Simulation summary

## 4H-silicon carbide, Cl-Ga pair (Cl$_{\mathrm{C}}$–Ga$_{\mathrm{Si}}$), 4H polytype, charge -1, C1 but nearly Cs symmetry, atom: the defect's Cl, with 3 Si and 1 Ga as neighbours
PBEsol at r²SCAN's lattice results
single-atom (Einstein) wavenumber (stiffest axis, with all other atoms held): 306 cm-1

## amorphous In-Zn-O with In:Zn = 1:5, Zn atom (bonded to 4 O; 3.54 Å from the defect) at two interstitial H from a split H2 (charge 0; as one H on metal and a hydroxyl; the metals nearest to either H are Zn at 1.7 Å, Zn at 1.7 Å, Zn at 2.3 Å, Zn at 2.4 Å and Zn at 2.6 Å)
LAK on r²SCAN geometries results
remark: such values missed their lab check; a learned potential made the glass
quadrupole coupling C_Q of ⁶⁷Zn: -16.1 MHz

## transition state of neutral hydrolysis of the Sc-N bond in Sc(OH)F(H$_{2}$O)-NHSc(OH)$_{2}$(H$_{2}$O) (ScN cluster) in aqueous solution, 3 further explicit waters, in pure water, hydrolysis; at this point: Sc-N breaks and H transfer
B3LYP-D4/C-PCM results
Sc-N distance (bond to the leaving group): 2.813 Å
magnitude of the imaginary frequency: 469 cm-1

## monoclinic zirconium dioxide, Au-on-Zr substitution, overall spin moment 1 μB when the defect charge is -2, 0 μB when it is -3, metastable arrangement when it is -2
r2SCAN meta-GGA results
remark: it has rearranged away from the named sites; one vibration describes it poorly; the host also self-traps holes; such barriers missed their lab check, and real ones can be far lower
classical capture barrier from the configuration-coordinate curves (hole capture at charge -3): 0.43 eV
Marcus capture barrier (hole capture at charge -3): 0.07 eV